Calculated properties

We ran DFT (r2SCAN) on the O vacancy in TiN(001)/a-Al$_{2}$O$_{3}$/TiN(001) (distance to the outermost electrode plane 6.8 Å, interface 2, in am-Al$_{2}$O$_{3}$, coordination 3 Al, sheet density 8.6×10¹³ cm⁻²) (remark: one site in one model) and found that its defect charge state q at the Fermi level of the electrode is 0.00 e, its number of electrons the electrode gains from the defect, from Bader analysis is 0.00 and its shortest Al···Al distance across the vacancy site is 2.49 Å.
We ran HSE06 on r2SCAN+rVV10 geometries on Mg+Si co-substituted rocksalt AlN (cation-site fractions: 4.17% Mg, 4.17% Si) (fully relaxed, single Al$_{44}$Mg$_{2}$Si$_{2}$N$_{48}$ SQS) (remark: this method missed its lab check) and found that its calculated E$_{gap}$ (counting any defect levels) is 5.35 eV.
When the gas-phase dissociative ionization e⁻ + GeH3(OtBu) → GeH2(OtBu) + H⁺ + 2 e⁻ is calculated with B2GP-PLYP-D3(BJ)//ωB97X-D3(BJ) (remark: not checked against measurements), the thermodynamic threshold (T = 0 K) is 17.00 eV.
When gaseous AlOCl (name: chlorooxoaluminium) is calculated with ωB97M-V//ωB97X-D3(BJ), the cation energy change on optimisation from the neutral molecule's geometry is -0.26 eV and the ΔE$_{relax}$ (anion, neutral geometry → anion geometry) is -0.66 eV.
When Ca-substituted perovskite SrTiO$_{3}$ (4 Ca on Sr sites per 8 formula units) (one quasi-random cell, (001) film clamped to the lattice of LaNiO3, space group Pm, pseudocubic axes a ≤ b) is calculated with DFT-PBEsol (remark: not checked against measurements; the perovskite cell's tilts and polarity may come from its cation order; for one orientation of the dopants; the cell is polar, so this may be a frozen ferroelectric's response; omits the quantum motion that keeps real SrTiO3 non-polar; includes local shifts around the defects), the ionic dipole moment per unit volume from formal charges is 23.2 μC/cm².
We ran ωB97M-V without VV10//ωB97X-D3(BJ) on gaseous Zr(iPr)Cl3 (name: trichloro(isopropyl)zirconium) (remark: not checked against measurements) and found that its average static electronic dipole polarizability is 18.1 Å³.
When the reaction C6H6N* + H2 → aniline + H* at a full inhibitor layer of aniline (bound by aniline + OH* → C6H6N* + H2O; 3.9 per nm²) on amorphous Ta$_{2}$O$_{5}$ with 4.7×10¹⁴ OH/cm² (cell footprint 1.27 nm², gas pressure set to 10 Pa) is calculated with transition-state theory on r2SCAN+rVV10 (remark: this method missed its lab check on layers' densities and losses; one patch of a glass that a learned potential made; the slab has a lower form), the k$_{B}$ T² d ln k/dT for the reaction from the adsorbed state at 250 °C is 1.22 eV, the log10 of the attempt frequency for reaction from the adsorbed state in s⁻¹ at 250 °C is 11.5, the log k (base 10, k in s⁻¹) for the surface reaction from the adsorbed state at 250 °C is -0.3, the log10(k$_{rev}$/s⁻¹) at 250 °C is 10.1, the Arrhenius activation energy for product desorption into the gas phase at 250 °C is 0.65 eV and the log10(ν$_{des}$ / s⁻¹) of the gaseous product at 250 °C is 18.2.
When interstitial P in InAl7N8 (space group Cm) (an ordered alloy) is calculated with r2SCAN with HSE06 band edges (remark: a lower state may be missing), the ZPL (h⁺ capture at q = 0) is 2.27 eV, the Franck–Condon relaxation energy on hole trapping by the 0 charge state is 0.70 eV, the average phonon energy for hole capture in charge state 0 is 75 meV, the Huang–Rhys factor (lower bound) for hole capture in the 0 charge state is 9.3, the crossing-point barrier for nonradiative multiphonon hole capture by the center in charge state 0 is 0.89 eV and the FWHM at 300 K of the luminescence from hole capture by a centre of charge 0 is 0.57 eV.
We ran HISS on interstitial H in amorphous In-Ga-Zn-O with an In:Ga:Zn atomic ratio of 2:1:2 (N = 161 atoms, sample 4) (remark: a learned potential made the glass; not checked against measurements; corrected for the glass's own relaxation) and found that its (+1/-1) transition level below the conduction band minimum (most stable site for each charge state, hydride only for charge -1) is -0.88 eV and its E$_{CBM}$ − ε(+1/-1), each charge state in its own ground-state site is -0.46 eV.
When AlCl2F(a) → AlClF(a) + Cl(a) on the Al-terminated (110) face of Al3Ti is calculated with harmonic transition-state theory on optB88-vdW//rev-vdW-DF2 (remark: the same calculation in rev-vdW-DF2 missed its lab check on barriers), the log10 of the forward rate constant in s⁻¹ at 200 °C is 9.5, the log10 of the forward rate constant in s⁻¹ at 300 °C is 10.1, the log10 of the forward rate constant in s⁻¹ at 400 °C is 10.5, the common logarithm of the rate constant of the back reaction in s⁻¹ per site, at 300 °C and unit coverages is 12.2 and the common logarithm of the reaction probability per molecule striking the surface from the gas at 300 °C is 0.0.
We ran r2SCAN-D4/SMD//B3LYP-D4 on the aqueous-phase oxidation of Ga(OH)$_{2}$(H$_{2}$O)-AsH$_{2}$ (a cluster representing GaAs) at the Ga-As bond by the HO$_{2}$⁻ ion (with 3 extra water molecules treated explicitly, 1 mol L⁻¹ etchant, oxidation via a multistep mechanism) (remark: this method missed its lab check; the change with temperature is unreliable; leaves out a competing branch in which the oxidant splits; B3LYP-D4 and ωB97M-V disagree, so the saddle may be misplaced; the metal has fewer neighbors than in many solids, so may react far more easily than its film; the metal may hold too few waters; ωB97M-V's barriers on metals are below measured ones) and found that its common logarithm of the transition-state theory (TST) rate per bond per second in 1 molar etchant at 80 °C is 5.5.
When the gas-phase dissociative ionization e⁻ + SnMe2(SiH3) → SnMe(SiH3)⁺ (rearranged) + CH3 + 2 e⁻ is calculated with B2GP-PLYP-D3(BJ)//ωB97X-D3(BJ) (remark: not checked against measurements), the thermodynamic threshold (T = 0 K) is 8.79 eV.
When interstitial H in amorphous In-Ga-Zn oxide (In:Ga:Zn = 2:2:1) (mean over 3 sites with 1 Ga + 1 Zn around the site) is calculated with hybrid DFT (HSE06) (remark: a learned potential made the glass; not checked against measurements; in r2SCAN it would probably ionise first at some sites), the minimum one-step diffusion barrier for H hopping between metal neighbors in the -1 charge state is 0.62 eV.
When a pair of neutral H and B atoms in vacuum (lowest electronic state found, head-on collision, vs. center-of-mass energy) is calculated with scalar-relativistic LDA (remark: not checked against measurements), the minimum interatomic separation R$_{min}$ in a collision at 1000 eV is 0.0550 Å.
We ran DFT (r2SCAN) on (100) cleavage of Al$_{3}$Sc (space group #221) (L12 structure, cut between atomic planes 2.04 Å apart, with Al and Sc outermost on one side and Al on the other) and found that its cleavage stress σ at an opening of 1.05 Å (unrelaxed) is 17.6 GPa, its cleavage stress σ at an opening of 1.4 Å (unrelaxed) is 11.1 GPa, its cleavage stress σ at an opening of 1.9 Å (unrelaxed) is 4.08 GPa, its cleavage stress σ at an opening of 2.6 Å (unrelaxed) is 1.32 GPa and its cleavage stress σ at an opening of 3.6 Å (unrelaxed) is 0.53 GPa.
When an O atom (bonded to 3 Ga; 2.79 Å from the defect) at an O vacancy holding one H (charge -1; as H on metal; the missing O was bonded to 1 In, 1 Ga and 2 Zn; nearest metals Ga at 1.9 Å, Zn at 2.4 Å, Zn at 2.5 Å, In at 2.9 Å and Ga at 3.4 Å) in amorphous InGaZnO4 (cooled at 270 K/ps) is calculated with DFT (r2SCAN) (remark: not checked against measurements; a learned potential made the glass; it may ionize in a larger cell; metals trap two of the electrons, and in HSE06 such forms are almost never as stable as charge +1; without the cell's charged background, about 0.2 eV higher per unit of positive charge; with the core hole its sign may differ), the O 1s binding energy shift in the initial-state approximation, relative to the O mean in the pristine film is 0.67 eV and the initial-state O 1s core-level shift (CLS) from the same atom's binding energy in the pristine structure is -0.09 eV.